Calculated properties

When N on As's site at the Ga core of the perfect 60° dislocation in GaAs (space group F-43m) (Burgers vector 1/2⟨110⟩, line along ⟨110⟩, glide plane (111), core structure: glide set, with a 5/7 ring and a single period, one defect per 16.0 Å of line) is calculated with HSE06 on r2SCAN geometries (remark: not checked against measurements), the most stable charge state at the dislocation core with the Fermi level at mid-gap is 0.00 e, the most stable charge state in the bulk with the Fermi level at mid-gap is 0.00 e, the charge transition level ε(0/-1) at the dislocation core, relative to the bulk VBM is 0.98 eV and the charge transition level ε(-1/-2) at the dislocation core, relative to the bulk VBM is 1.01 eV.

We ran r²SCAN on chlorine at an interstitial site neighboring sulfur on a lattice site in diamond cubic Si (charge 0, Cs symmetry, atom: the defect's S, with 2 Si as neighbours) and found that its angle between two S–Si bonds at the central sulfur atom is 133 deg.

We ran optB88-vdW//rev-vdW-DF2 on the dissociation of adsorbed NiCl₂ into adsorbed NiCl and Cl on Al/Ni-terminated NiAl(110) with 12.8 preadsorbed Al atoms per nm² (supercell area of 0.94 nm²) (remark: the same calculation in rev-vdW-DF2 missed its lab check on clean surfaces' barriers; it may split as it lands) and found that its E_a from the adsorbed reactant is 0.61 eV.

When a bismuth substitutional on aluminum in indium aluminum phosphide (InAlP₂) (space group P4̄m2, no. 115) is calculated with DD-RSH-CAM (remark: a charge may not be stable), the lowest thermodynamically stable charge state is -1 e.

We ran HSE06 on an O vacancy with 2 H atoms added near the interface between orthorhombic Hf₀.₅Zr₀.₅O₂(100) and amorphous SiO₂ (in o-Hf₀.₅Zr₀.₅O₂, 5.9 Å away from interface 1) (remark: one site in one model) and found that its total spin magnetization in charge state -3 is 1 μ_B and its maximum on-site spin moment from Hirshfeld partitioning, on Zr, charge state -3 is 0.40 μ_B.

We ran r2SCAN on r2SCAN+rVV10 geometries on a Ge atom (bonded to 4 Cl, and to 2 O of the surface) of intact adsorbed GeCl4 on amorphous HfO₂ with 6.7 OH groups/nm² (at a coverage of 0.84/nm²) (remark: one small patch, and a learned potential made the glass; at best metastable, as a reacted form is lower) and found that its ground-state partial charge on Ge from Bader analysis is 2.13 e, its final-state Bader charge of Ge, including the core-hole charge is 2.16 e and its Bader electrons gained by the adsorbate upon core-hole creation (overestimates the charge transfer) is 0.28.

When polar orthorhombic (Pca21) HfO₂ with Y on 6.25% of the cation sites and compensating vacancies on 1.56% of the O sites (Hf₃₀Y₂O₆₃ SQS (one configuration), (111) film strained biaxially by 0%, collective polarization reversal, anions crossing the cation planes, Pbcm-mediated) is calculated with r2SCAN+rVV10 (remark: this method missed its lab check; real films switch at far lower fields), the E_c,int from the path's maximum slope, forward direction is 19.1 MV/cm and the intrinsic coercive field for backward switching, from the steepest slope of the energy path is 18.1 MV/cm.

When an O atom (of a hydroxyl; neighbours Ga at 2.06 Å (which has 5 O), In at 2.12 Å (5 O); H at 0.993 Å; 0.99 Å from the defect) at interstitial H (charge -1; as a hydroxyl; nearest metals Ga at 2.4 Å, In at 2.4 Å, Ga at 2.5 Å, Zn at 2.6 Å and Ga at 2.7 Å) in amorphous InGaZnO_x (In/Ga/Zn molar ratio 1/4/1) is calculated with HSE06 ΔSCF on r2SCAN geometries (remark: a learned potential made the glass; metals trap two of the electrons, and in HSE06 such forms are almost never as stable as charge +1; without the cell's charged background, about 0.2 eV higher per unit of positive charge), the E_B(O 1s) − ⟨E_B(O 1s, defect-free film)⟩ is 0.50 eV.

We ran DD-r2SCAN + one-dimensional multiphonon theory with HSE06 coupling on a fluorine substitutional on carbon neighboring carbon on the silicon site in 4H-SiC (at the h site of Si and the k site of C, spin moment 1 μB in charge state 0 and 0 μB in charge state -1) (remark: from an extrapolated curve; other routes probably dominate; such values missed their lab check badly, and real capture can be far faster) and found that its direct multiphonon hole capture cross-section at 300 K, charge state -1 is 5.5e-24 cm².

When a hafnium substitutional on aluminum neighboring a calcium substitutional on aluminum in corundum (Al₂O₃) (charge +2, spin 1, about C1 symmetry, nucleus: Al with 6 O at 1.79 to 2.20 Å, 2.2 Å from the atom with the most spin) is calculated with r2SCAN on HSE06 geometries, the quadrupole coupling constant C_Q(²⁷Al) is -6.68 MHz and the site spin magnetisation (Voronoi-cell integration) is -0.005 electrons.

When a gain peak (mostly the C-H stretch of CH3 bonded to two Rh; the lower in wavenumber of 2 such) in the infrared difference spectrum (after less before, reacting groups only, field normal to the surface, 20 cm-1 line width) of the step AlMe3 → AlMe2* + Me* on bare Rh(111) surface (1.0 nm² surface cell) is calculated with r2SCAN+rVV10 (remark: not checked against measurements; the product may have lower forms), the IR intensity gain per cell, expressed as a single line of equal peak height is 1.0 km/mol.

When the reaction Si2H6* → 2 SiH3* on Si-terminated CoSi2(111) precovered with 2.7 (Cp) per nm² (supercell area of 1.49 nm²) is calculated with harmonic transition-state theory on rev-vdW-DF2 (remark: this method missed its lab check on clean surfaces' barriers; the barrier may be far too high, as the path may not begin at the reactant's lowest pose; the layer rearranges into a higher form than its reference, and a lower one may exist; the search may have missed a lower arrangement of the layer), the base-10 logarithm of the forward reaction rate constant in s⁻¹ at 200 °C is -6.0, the base-10 logarithm of the forward reaction rate constant in s⁻¹ at 300 °C is -3.0, the base-10 logarithm of the forward reaction rate constant in s⁻¹ at 400 °C is -0.9, the log10 of the reverse rate constant in s⁻¹ at 300 °C, per site at unit coverages is -7.9 and the base-10 logarithm of the reaction probability per incident gas molecule at 300 °C, if not blocked by the layer is -15.2.

When an In atom (bonded to 5 O at 2.09 to 2.22 Å) in indium zinc oxide (amorphous, 1 In per 5 Zn) (pristine structure from quench run 3) is calculated with LAK on r2SCAN geometries (remark: such values missed their lab check, which had only other elements; a learned potential made the glass), the ¹¹⁵In quadrupole coupling C_Q (eQV_zz/h) is 146 MHz.

When C on B's site next to interstitial H in BN (space group F-43m) (charge -1, spin 1/2, about Cs symmetry, nucleus: B with 4 N at 1.49 to 1.59 Å, 2.38 Å from the atom with the most spin) is calculated with PBEsol on HSE06 geometries (remark: this charge is never the stable one), the isotropic ¹¹B hyperfine coupling constant is 3.35 MHz, the ¹¹B anisotropic hyperfine constant b (A∥ = a + 2b) is 1.61 MHz, the ¹¹B nuclear quadrupole coupling eQV_zz/h is -0.82 MHz and the site spin magnetisation (Voronoi-cell integration) is 0.006 electrons.

We ran PBE0-D3(BJ)/SMD//B3LYP-D4 on the aqueous oxidation of the Si-Si bond of SiF3-Si(SiH3)(GeH3)2 (a cluster model of SiGe) by peracetic acid (3 further explicit waters, etchant at 1 mol/L, multistep oxidation) (remark: this method missed its lab check) and found that its Gibbs free energy of the reactant complex relative to the separated reactants at 25 °C is 29.8 kJ/mol, its relative Gibbs energy of TS1 (Si-O bond forming and H transfer, 25 °C, separated reactants taken as zero) is 39.4 kJ/mol, its ΔG(separated reactants → intermediate adduct) at 25 °C is 27.5 kJ/mol, its Gibbs free energy change from the separate reactants to transition state 2 (Si–O bond formation, Si–Si and O–O bond rupture, H transfer) at 25 °C is 33.8 kJ/mol and its G_rel of the product complex (25 °C, reference: infinitely separated reactants) is -471.4 kJ/mol.

We ran r2SCAN ΔSCF on r2SCAN+rVV10 geometries on a Cl atom (bonded to W, and to Ir of the surface; Cl-W 2.55 Å, Cl-surface Ir 2.40 Å; one of 2 alike) of intact adsorbed WOCl4 on bare Ir(111) (coverage 0.98 per nm²) (remark: not checked against measurements; partly dissociated, with a bond stretched by over 18%; at best metastable, as a reacted form is lower) and found that its Cl 2p3/2 BE shift (after adding the work function of the surface without adsorbates, reference: Cl attached to W in WOCl₄ vapor) is -2.27 eV, its Cl 2p3/2 BE shift, initial-state part (adsorbate-free surface WF added, reference: Cl bonded to W in gas-phase WOCl₄) is 0.34 eV and its Cl 2p3/2 BE shift due to final-state effects, referenced to Cl bound to W in WOCl₄ vapor (WF of the adsorbate-free surface added to the BE) is -2.61 eV.